With PBE, we obtain for Hg substituting for Ag in AgCd2CCl (space group Pm) (1 in 6) (remark: doubtful) a substitution energy E_sub of 0.37 eV.
With vdW-DF-C09, we obtain for a neutral missing Zr atom (V_Zr) in HfZr2CN2 (space group P-3m1) (24-atom cell, from the pure elements) (remark: doubtful: it includes the strain energy of another functional's geometry) a ΔEf of 5.44 eV.
With PBEsol, we obtain for a Bi atom occupying a Zr lattice site (Bi_Zr) in zirconia (ZrO2) (space group Ccce) (under +2% of biaxial strain in the (110) plane, 1 in 8) a lattice parameter a of 5.075 Å, a unit-cell parameter b of 5.174 Å, a length of lattice vector c of 5.280 Å, a mean distance between the dopant and its 4 nearest neighbours of 2.206 Å and a volume change per atom of 1.303 %.
With SevenNet-l3i5+D3(BJ) (machine-learned potential), we obtain for ordered Al0.75Ga0.25N (space group P-43m) a Γ-point frequency of the computational cell's topmost phonon branch of 731.0 cm-1 and a mixing energy relative to GaN and AlN in the F-43m structure of -1.623 meV atom⁻¹.
With PET-MAD-S 1.6 (machine-learned potential), we obtain for a neutral Al antisite on the In site (Al_In) (site 2 of 2) in In2Ga2AlAs5 (space group Cm) (30-atom cell, from the pure elements) a ΔEf of -0.59 eV.
With HSE03, we obtain for a (111)-oriented surface of antifluorite sodium sulfide (space group Fm-3m) (11.3 Å film) an ionisation energy of 4.55 eV.
With optB88-vdW, we obtain for a two-dimensional crystal of Bi2OS2 (space group P4/nmm) (1 layer) an electron affinity (EA) of 4.29 eV.
Calculations on ZrCuSiAs (space group P4/nmm) (under +2% of biaxial strain in the (001) plane (on the ordered crystal's own axes)) with PBE yield a density of electronic states g(E) within roughly 0.4 eV on either side of the Fermi level of 0.202 states/eV per atom.
Calculations on CdSnI3Br (space group Cm) with LDA yield a calculated Eg^dir of 2.108 eV.
Calculations on tetragonal titanium hydride with PBEsol (remark: doubtful) yield a mean magnitude of the group velocity on the Fermi surface of 2.403 10⁵ m/s.
With MACE-MPA-0 (machine-learned potential), we obtain for Ga4AlAs4Sb (space group Cm) an enthalpy of formation of -0.32 eV per atom.
Calculations on a thin film exposing the (110) face of indium (In) (about 10 Å thick) with PBEsol yield a lattice parameter a of 3.705 Å, a unit-cell parameter b of 5.240 Å, a mean nearest-neighbour distance of 3.186 Å and a z_max − z_min of the atomic positions of 7.805 Å.
Calculations on a (010)-oriented surface of barium diselenide (BaSe2) (space group C2/c) (4.8 Å film) with PBE yield an ionisation energy of 5.19 eV.
Calculations on the (11-20) surface of LuSi2 (space group P6/mmm) (10.2 Å film) with PBEsol yield a density of electronic states g(E) within roughly 0.2 eV on either side of the Fermi level of 0.336 states/eV per atom.
With r2SCAN, we obtain for a B substitutional on Zn (site 3 of 3) in Zn4GeSi3N8 (space group P-4) (sublattice concentration 1/8) a lattice parameter a of 4.422 Å, a length of lattice vector c of 8.329 Å, a mean distance between the dopant and its 4 nearest neighbours of 1.648 Å and a volume change per atom of -3.166 %.
Calculations on a neutral I vacancy in FeI2 (space group P-3m1) (24-atom cell, I-rich) with optB88-vdW (remark: doubtful: it includes the strain energy of another functional's geometry) yield a ΔEf of 1.84 eV.